DFT results

crystal, space group, system, method, bulk modulus [GPa]
Al₄BAs₅, I4̄m2, -, PET-OMAD-S (machine-learned potential), 76
AlBaO₃, Pm3̄m, same cell size and shape as BaInO₃, r²SCAN, 48
CaFeCoC2, I-4m2, -, PET-OMat-S (machine-learned potential), 135
Sn₃GeSi₂, C222₁, -, GFN1-xTB (tight binding), 58
TiAl4, I4/m, -, GGA-PBEsol, 99
Zn₇CdS₅Se₃, P3m1, -, Stillinger-Weber (force field), 80
Au2Ge3, P63/mmc, -, PET-OMAD-S (machine-learned potential), 96
InPdCoHf, P4̄3m, -, MACE-MPA-0 (machine-learned potential), 138